Formula; System; Theory; Remark; Quadrupole coupling C_Q of ¹⁷O [MHz]
amorphous InGaZnO4; "O atom (bonded to 2 In and 1 Ga; 3.96 Å from the defect) at interstitial H (charge +1; as a hydroxyl; nearest metals Ga at 2.4 Å, Ga at 2.6 Å, In at 2.7 Å, In at 2.8 Å and In at 2.8 Å)"; HSE06 on r²SCAN geometries; "such values missed their lab check; a learned potential made the glass"; 6.00